According to PBEsol, a Cl-for-O substitution (6-fold site) in Lu2Ba2O5 [P4/mmm, No. 123] (1 in 20) (remark: doubtful) has a calculated largest Eg near the Fermi energy of 1.278 eV.